First-principles data

crystal & symmetry & case & method & remark & surface energy [J/m2] \\
\hline
NiAs-type TiS(11$\bar{2}$0) surface & - & t$_{film}$ = 4.8 Å & r²SCAN & - & 1.22 \\
Ta3MoN4 & P2/m & (110) surface, 12.5 Å film & MACE-MPA-0 (machine-learned potential) & - & 1.94 \\
triclinic CuWO4 & P-1 & (110) surface, 6.9 Å film & r²SCAN & not the ground state & 0.86 \\
cubic TiAuAl intermetallic & F$\bar{4}$3m & (110) surface plane, t$_{film}$ = 12.8 Å & r²SCAN+SOC & doubtful: it includes the strain energy of another functional's geometry & 1.97 \\
IrCoNi2Al4 & I4mm & (100) surface, 8.0 Å film & GGA-PBEsol & - & 1.98 \\
tetragonal Li$_2$RaGeSe$_4$(100) surface & I$\bar{4}$2m & t$_{film}$ = 10.5 Å & MS0 & doubtful: it includes the strain energy of another functional's geometry & 0.39 \\
hexagonal KTe (potassium telluride) & P6$_3$/mmc & (11$\bar{2}$0) surface plane, t$_{film}$ = 5.6 Å & N12 & doubtful: it includes the strain energy of another functional's geometry & 0.16 \\
Ti5RuFe4 & P4/mmm & (110) surface, 4.2 Å film & MACE-MPA-0 (machine-learned potential) & - & 2.20 \\
tetragonal SrPdAl$_3$ intermetallic & I4mm & (100) surface plane, t$_{film}$ = 8.7 Å & r²SCAN & - & 1.06 \\
tetragonal MgSc$_5$Ir$_4$ intermetallic & P4/mmm & (110) surface plane, t$_{film}$ = 8.9 Å & r²SCAN & - & 1.70 \\
tetragonal Ba$_4$LaO$_5$ (barium lanthanum oxide) & I4 & (100) surface plane, t$_{film}$ = 12.8 Å & HSEsol & doubtful: it includes the strain energy of another functional's geometry & 0.58 \\
rhombohedral SrCuBi intermetallic & R3m & (11$\bar{2}$0) surface plane, t$_{film}$ = 9.1 Å & HSE06 & doubtful: it includes the strain energy of another functional's geometry & 0.63 \\